Computed values

Ir-Ni compound Ir2Ni, thin film exposing the (0001) face, roughly 13 Å in thickness, corresponding to a {111} face of the cubic parent by RPBE -> electronic density of states near the Fermi level (within about 0.2 eV) 1.476 states/eV per atom, spin polarization near E_F -12.18 %, maximum local spin moment 0.428 Bohr magnetons
cubic AlPt3, (1 1 1) surface, slab thickness = 4.5 Å by RPBE -> electronic density of states near the Fermi level (within about 0.2 eV) 0.938 states/eV per atom